{"compound": "GaN", "system": "defect pair of substitutional Li on the Ga site and substitutional S on the N site, charge 0, spin 1/2, about Cs symmetry, nucleus: Ga with 4 N at 1.93 to 1.94 Å, 1.94 Å from the atom with the most spin, mean of 2 alike", "method": "HSE06", "remark": "the isotropic part lacks core polarization", "⁶⁹Ga isotropic hyperfine coupling [MHz]": -101, "Ga-69 dipolar hyperfine constant A_dip (A∥ = A_iso + 2A_dip) [MHz]": 0.66}
{"compound": "zinc-blende GaAs", "space_group": "F-43m", "system": "interstitial W, charge +2, spin 1, about C3v symmetry, nucleus: Ga with 4 As at 2.40 to 2.55 Å and 1 W at 2.56 Å, 2.56 Å from the atom with the most spin", "method": "PBEsol on HSE06 geometries", "remark": "the isotropic part lacks core polarization", "⁶⁹Ga isotropic hyperfine coupling [MHz]": -46.5, "Ga-69 dipolar hyperfine constant A_dip (A∥ = A_iso + 2A_dip) [MHz]": -0.40}
{"compound": "beta-Ga2O3", "space_group": "#12", "system": "substitutional Mo on the Ga site, charge 0, spin 3/2, on the Ga site with 6 O at a mean 2.00 Å, about Cs symmetry, nucleus: Ga with 4 O at 1.83 to 1.86 Å, 3.33 Å from the atom with the most spin", "method": "HSE06", "remark": "the isotropic part lacks core polarization", "⁶⁹Ga isotropic hyperfine coupling [MHz]": 15.2, "Ga-69 dipolar hyperfine constant A_dip (A∥ = A_iso + 2A_dip) [MHz]": 0.77}
{"compound": "ordered Hf0.5Zr0.5O2", "space_group": "#7", "system": "defect pair of substitutional Ga on the Hf site and substitutional W on the Hf site, polar orthorhombic phase, Hf and Zr in alternate (001) planes, charge -2, spin 3/2, about C1 symmetry, nucleus: Ga with 6 O at 1.93 to 2.19 Å, part of the defect, 3.52 Å from the atom with the most spin", "method": "PBEsol on HSE06 geometries", "remark": "the isotropic part lacks core polarization", "⁶⁹Ga isotropic hyperfine coupling [MHz]": 50.1, "Ga-69 dipolar hyperfine constant A_dip (A∥ = A_iso + 2A_dip) [MHz]": 0.60}
{"compound": "4H-SiC", "space_group": "#186", "system": "defect pair of antisite C on the Si sublattice and substitutional Ga on the Si site, 4H polytype, charge 0, spin 1/2, on the hexagonal site of Si and the quasi-cubic site of Si, about Cs symmetry, nucleus: Ga with 4 C at 1.97 to 2.20 Å, part of the defect, 2.2 Å from the atom with the most spin", "method": "HSE06", "remark": "the isotropic part lacks core polarization", "⁶⁹Ga isotropic hyperfine coupling [MHz]": -178, "Ga-69 dipolar hyperfine constant A_dip (A∥ = A_iso + 2A_dip) [MHz]": 34.9}
{"compound": "GaP", "system": "substitutional Au on the Ga site, charge -1, spin 1/2, about Cs symmetry, nucleus: Ga with 4 P at 2.32 to 2.37 Å, 5.95 Å from the atom with the most spin", "method": "r2SCAN on HSE06 geometries", "remark": "the isotropic part lacks core polarization; in a test radical the isotropic part was over 25% off the all-electron value", "⁶⁹Ga isotropic hyperfine coupling [MHz]": 38.6, "Ga-69 dipolar hyperfine constant A_dip (A∥ = A_iso + 2A_dip) [MHz]": 4.33}
{"compound": "alpha-Al2O3", "space_group": "#167", "system": "defect pair of substitutional Ga on the Al site and the H interstitial, charge 0, spin 1/2, about C3 symmetry, nucleus: Ga with 1 H at 1.86 Å and 6 O at 1.93 to 2.05 Å, part of the defect, 1.86 Å from the atom with the most spin", "method": "DD-PBE0 on HSE06 geometries", "remark": "this charge is never the stable one; the isotropic part lacks core polarization", "⁶⁹Ga isotropic hyperfine coupling [MHz]": -123, "Ga-69 dipolar hyperfine constant A_dip (A∥ = A_iso + 2A_dip) [MHz]": 12.7}
{"compound": "AlN", "system": "defect pair of substitutional Ga on the Al site and a missing N atom, charge 0, spin 1/2, about C1 symmetry, nucleus: Ga with 3 N at 1.97 to 2.00 Å, part of the defect and with the most spin", "method": "HSE06", "remark": "the isotropic part lacks core polarization", "⁶⁹Ga isotropic hyperfine coupling [MHz]": 1971, "Ga-69 dipolar hyperfine constant A_dip (A∥ = A_iso + 2A_dip) [MHz]": 55.8}
{"compound": "monoclinic ZrO2", "space_group": "P21/c", "system": "Ga on Zr's site next to La on Zr's site, charge -1, spin 1/2, about C1 symmetry, nucleus: Ga with 5 O at 1.91 to 2.05 Å, part of the defect, 2.89 Å from the atom with the most spin", "method": "HSE06", "remark": "this charge is never the stable one; the isotropic part lacks core polarization", "⁶⁹Ga isotropic hyperfine coupling [MHz]": -39.9, "Ga-69 dipolar hyperfine constant A_dip (A∥ = A_iso + 2A_dip) [MHz]": 0.47}
{"compound": "InGaZnO4", "space_group": "#10", "system": "defect pair of substitutional Li on the Zn site and substitutional Mg on the Zn site, Ga and Zn ordered in rows, charge +1, spin 1, about Cs symmetry, nucleus: Ga with 4 O at 1.84 to 1.87 Å, 2.67 Å from the atom with the most spin, mean of 2 alike", "method": "PBEsol on HSE06 geometries", "remark": "the isotropic part lacks core polarization", "⁶⁹Ga isotropic hyperfine coupling [MHz]": -11.7, "Ga-69 dipolar hyperfine constant A_dip (A∥ = A_iso + 2A_dip) [MHz]": 0.18}